DFT results

When a Zn atom (bonded to 5 O; 3.90 Å from the defect) at an O vacancy holding one H (charge -1; as H on metal; the missing O was bonded to 4 Zn; nearest metals Zn at 1.7 Å, Zn at 1.7 Å, Zn at 1.9 Å, Zn at 2.3 Å and Zn at 3.2 Å) in amorphous indium zinc oxide with an atomic In:Zn ratio of 1:2 is calculated with r²SCAN (remark: not checked against measurements; a learned potential made the glass; it may ionize in a larger cell; metals trap two of the electrons, and in HSE06 such forms are almost never as stable as charge +1; without the cell's charged background, about 0.2 eV higher per unit of positive charge; with the core hole its sign may differ), the initial-state Zn 1s binding-energy shift (relative to its element's mean in the defect-free film) is -0.36 eV and the initial-state Zn 1s binding-energy shift (relative to the same atom without the defect) is -0.19 eV.

We ran r²SCAN on a Zn atom (neighbours O at 1.85, 1.93, 2.03 and 2.15 Å; nearest metal Ga at 2.71 Å; 2.89 Å from the defect) at interstitial H (charge +1; as a hydroxyl; nearest metals In at 2.7 Å, Zn at 2.9 Å, In at 3.0 Å, Zn at 3.0 Å and In at 3.0 Å) in In-Ga-Zn oxide (amorphous, 2:2:1 metal atomic ratio) (remark: not checked against measurements; a learned potential made the glass; includes a lasting rearrangement of the glass; without the cell's charged background, about 0.2 eV higher per unit of positive charge; with the core hole its sign may differ) and found that its initial-state Zn 1s binding-energy shift (relative to its element's mean in the defect-free film) is 0.46 eV and its initial-state Zn 1s binding-energy shift (relative to the same atom without the defect) is 0.56 eV.

When a Zn atom (bonded to 4 O; 2.24 Å from the defect) at an O vacancy (charge +2; the missing O was bonded to 1 Ga and 3 Zn; nearest metals Zn at 2.2 Å, Ga at 2.2 Å, Zn at 2.2 Å, Zn at 2.6 Å and Ga at 3.2 Å) in In-Ga-Zn oxide (amorphous, 2:1:3 metal atomic ratio) is calculated with r²SCAN (remark: not checked against measurements; a learned potential made the glass; includes a lasting rearrangement of the glass; without the cell's charged background, about 0.2 eV higher per unit of positive charge; with the core hole its sign may differ), the initial-state Zn 1s binding-energy shift (relative to its element's mean in the defect-free film) is 0.43 eV and the initial-state Zn 1s binding-energy shift (relative to the same atom without the defect) is 0.50 eV.

We ran r²SCAN on a Zn atom (bonded to 4 O; 3.75 Å from the defect) at interstitial H (charge -1; as H on metal; nearest metals Zn at 1.8 Å, Zn at 1.8 Å, Zn at 2.6 Å, Zn at 2.8 Å and Zn at 2.8 Å) in amorphous Ga-Zn oxide (Ga:Zn = 1:5) (remark: not checked against measurements; a learned potential made the glass; usually not the lowest form at this charge; without the cell's charged background, about 0.2 eV higher per unit of positive charge; with the core hole its sign may differ) and found that its initial-state Zn 1s binding-energy shift (relative to its element's mean in the defect-free film) is -0.26 eV and its initial-state Zn 1s binding-energy shift (relative to the same atom without the defect) is 0.01 eV.